Relaxed structures from a DFT study of the aqueous cleavage of the Ga-N bond of GaF2(H2O)-NHGa(OH)2(H2O) (a cluster model of GaN) by acid hydrolysis with H3O⁺; 3 further explicit waters, hydrolysis

They can include metastable forms and fragments. Learned potentials proposed many of the starting structures.

The reactants' complex (2 F, 2 Ga, 16 H, 1 N and 8 O atoms, charge +1, singlet), relaxed in B3LYP-D4 in a continuum of water:
29
pbc="F F F"
O 2.761 1.174 -1.957
Ga 1.458 0.571 -0.831
O 1.885 -0.872 0.269
O 0.002 0.104 -1.982
N 0.673 1.88 0.407
Ga -0.651 1.234 1.705
O -1.59 -0.457 1.418
F -2.113 2.109 0.884
F -0.905 1.985 3.34
O -2.182 1.456 -1.685
O -0.79 -2.366 -2.086
O 0.882 0.09 2.533
O -0.21 -2.463 0.575
H 3.559 1.441 -1.475
H 2.772 -1.232 0.118
H -0.269 -0.872 -2.048
H -0.85 0.653 -1.875
H 1.448 2.311 0.926
H -2.377 -0.381 0.852
H -1.067 -1.282 1.121
H -2.216 1.771 -0.748
H 0.249 2.639 -0.137
H -2.209 2.257 -2.231
H -0.222 -2.945 -2.618
H -0.626 -2.624 -1.148
H 1.393 -0.4 1.827
H 0.602 -0.567 3.191
H 0.672 -2.005 0.474
H -0.079 -3.21 1.179

The products' complex (2 F, 2 Ga, 16 H, 1 N and 8 O atoms, charge +1, singlet), relaxed in B3LYP-D4 in a continuum of water:
29
pbc="F F F"
O 1.209 -0.488 0.84
Ga -0.055 0.916 0.765
O 0.862 2.451 0.417
O -1.313 0.519 -0.599
N -1.074 0.807 2.436
Ga -1.703 -2.733 1.067
O -2.325 -1.8 -0.4
F -2.45 -4.374 1.256
F -2.154 -1.81 2.593
O -0.298 0.882 -2.952
O 0.138 -2.785 0.916
O 1.996 1.994 -1.99
O 2.928 -0.393 -1.083
H 1.915 -0.473 0.101
H 0.296 3.238 0.449
H -0.958 0.657 -1.545
H -1.75 -0.418 -0.541
H -1.839 1.49 2.455
H -3.293 -1.776 -0.452
H -0.479 0.993 3.251
H 0.552 1.346 -2.744
H 2.729 0.488 -1.491
H -0.805 1.501 -3.5
H -1.493 -0.136 2.56
H 0.558 -3.358 1.577
H 1.639 2.321 -1.123
H 2.519 2.715 -2.372
H 0.802 -1.44 0.883
H 3.845 -0.337 -0.774

The products' complex (2 F, 2 Ga, 16 H, 1 N and 8 O atoms, charge +1, singlet), relaxed in B3LYP-D4 in a continuum of water:
29
pbc="F F F"
O 1.479 0.067 2.444
Ga 1.834 -0.556 0.742
O 1.931 0.748 -0.571
O -0.311 1.895 -1.098
N 3.525 -1.616 0.746
Ga -1.923 0.708 -1.377
O -3.478 -0.658 -1.638
F -2.137 1.203 -3.156
F -3.047 2.004 -0.656
O -0.81 1.49 2.29
O -1.755 -0.137 0.447
O -0.673 -0.783 -2.041
O 0.436 -1.633 0.166
H 2.22 0.566 2.82
H 2.606 1.42 -0.391
H 0.58 1.442 -0.88
H -0.463 2.555 -0.402
H 3.77 -1.938 -0.197
H -4.089 -0.719 -0.884
H 4.319 -1.067 1.096
H -1.267 1.465 3.145
H 0.492 -2.568 0.416
H 0.051 1.01 2.433
H 3.449 -2.449 1.341
H -1.494 0.527 1.158
H -0.041 -0.485 -2.713
H -0.142 -1.21 -1.303
H -1.032 -0.82 0.477
H -4.029 -0.462 -2.415

The reactants' complex (2 F, 2 Ga, 16 H, 1 N and 8 O atoms, charge +1, singlet), relaxed in B3LYP-D4 in a continuum of water:
29
pbc="F F F"
O 2.045 -0.963 -3.016
Ga 1.197 -0.828 -1.389
O 1.026 -2.271 -0.2
O -2.211 2.33 -0.037
N 0.183 0.753 -0.825
Ga -1.282 0.529 0.528
O -0.626 -1.454 -2.319
F -2.411 -0.359 -0.713
F -0.39 1.494 1.881
O 2.195 0.763 2.016
O 2.916 -0.192 -0.344
O -0.684 -1.222 1.357
O -2.873 0.36 1.874
H 2.997 -0.81 -2.933
H 1.857 -2.453 0.263
H -2.427 2.402 -0.983
H -1.693 3.125 0.177
H 0.833 1.461 -0.474
H -1.409 -1.166 -1.781
H -0.702 -2.416 -2.423
H 1.243 1.026 2.013
H -0.246 1.17 -1.657
H 2.273 0.097 2.716
H 3.424 0.504 -0.793
H 2.681 0.172 0.565
H 0.005 -1.739 0.793
H -1.423 -1.826 1.533
H -2.757 0.909 2.668
H -3.74 0.602 1.508
